First-principles data

1. hydroxylated m-ZrO2(-111) at a bridging OH coverage of 4.5 nm⁻², Cl atom (in Cl2Hf; bonded to Hf) of the adsorbed product of the step O-H* + O-HfCl3* → (O)2HfCl2* + HCl (earlier: HfCl4 binds at O-H and loses Cl as HCl), surface concentration Γ = 0.75 nm⁻²: r2SCAN+rVV10 (remark: the product may have lower forms) bond length Cl-Hf 2.36 Å, height above the adsorbate-free surface's top heavy atom 3.1 Å